First-principles data

Cu7Zn (space group Fm-3m), neutral Zn-on-Cu antisite (next to 10 Cu and 2 Zn), 32-atom cell, Cu-rich | HSE06 (remark: doubtful: it includes the strain energy of another functional's geometry) | formation energy: 0.1 eV
V₂MgCl₆ (space group C2/m, No. 12) | HSE06+D3(BJ) (remark: not the ground state) | calculated band gap: 4.1 eV